Within r2SCAN+rVV10, MgInF<sub>3</sub> (C2/m, #12) is found to have a mean Mg on-site force constant of 213 N/m, a mean In on-site force constant of 56 N/m and a mean F on-site force constant of 104 N/m.

Na<sub>2</sub>AuBi (Cmcm, #63) was studied in r2SCAN+rVV10, where its mean Na on-site force constant equals 26 N/m, its mean Au on-site force constant equals 71 N/m and its mean Bi on-site force constant equals 92 N/m.